Simulation summary

We ran DFT-r2SCAN on a cubic ZrZn₄(100) slab in Fm3̄m, #225 and found that its work function is 4.0 eV. When a ThCr2Si2-type SrCo₂Si₂(103) slab (NSP calculation) is calculated with DFT-PBEsol, the work function is 3.6 eV. We ran DFT-r2SCAN on a tetragonal Y₂BiO₂(103) slab in I4/mmm, #139 and found that its work function is 3.5 eV. When the (110) surface of Li4SrO in P4/nmm is calculated with DFT-r2SCAN, the work function is 2.8 eV. We ran DFT-r2SCAN on an orthorhombic IrPd₂Sb₃(001) slab in Pnma, #62 and found that its work function is 4.7 eV. When the (40-1) surface of Th3Pd2Ge4 in C2/m is calculated with DFT-r2SCAN, the work function is 3.7 eV. When a tetragonal ThNi₂Si₂(102) slab in I4/mmm, #139 (NSP calculation) is calculated with DFT-r2SCAN, the work function is 4.2 eV. We ran DFT-r2SCAN on the (31-3) surface of Fe2Pd5Pt2 in C2/m and found that its work function is 5.0 eV. We ran DFT-r2SCAN on a rhombohedral Ti₅Ta₂Si₂N₁₀(0001) slab in R3̄m, #166 and found that its work function is 5.3 eV. When the (510) surface of NiSn in C2/m (no spin) is calculated with DFT-r2SCAN, the work function is 4.5 eV. When a tetragonal Rh₃Ga₄(112) slab in P4/mmm, #123 is calculated with r2SCAN+rVV10, the work function is 4.9 eV. We ran DFT-r2SCAN on a rhombohedral CuAu₄(0001) slab in R3̄m, #166 and found that its work function is 5.2 eV. When a cubic Rh₂ZnGe(210) slab in Fm3̄m, #225 is calculated with DFT-r2SCAN, the work function is 4.5 eV. When a trigonal Mg₂Zr(0001) slab in P3̄m1, #164 is calculated with DFT-r2SCAN, the work function is 4.0 eV. We ran DFT-r2SCAN on a rhombohedral Ti₃Cr₂Tc₂(011̄2) slab in R3̄m, #166 and found that its work function is 3.4 eV. When a hexagonal Ti₃O(0001) slab in P6₃/mmc, #194 is calculated with DFT-r2SCAN, the work function is 4.5 eV. When a rhombohedral Ti₄Fe₃Co(112̄3) slab in R3̄m, #166 is calculated with DFT-r2SCAN, the work function is 4.0 eV. When an orthorhombic Ni₃P(101) slab in Pnma, #62 (NSP calculation) is calculated with r2SCAN+rVV10, the work function is 4.7 eV. When a hexagonal Hf₂TiW₃(0001) slab in P6₃/mmc, #194 is calculated with DFT-r2SCAN, the work function is 2.8 eV. We ran DFT-r2SCAN on an orthorhombic WRe₂Fe₂CoP₃(100) slab in Pnma, #62 and found that its work function is 4.6 eV. We ran DFT-r2SCAN on a tetragonal Zr₅AgIn₂(411) slab in I4/mcm, #140 and found that its work function is 3.9 eV. When a tetragonal V₆WRu(116) slab in I4/mmm, #139 is calculated with DFT-r2SCAN, the work function is 4.4 eV. We ran DFT-r2SCAN on the (111) surface of Zr2O3 in P-4m2 and found that its work function is 1.6 eV. We ran DFT-PBEsol on a hexagonal La₃Lu₃MoSb₂(101̄0) slab in P6̄2m, #189 and found that its work function is 2.8 eV.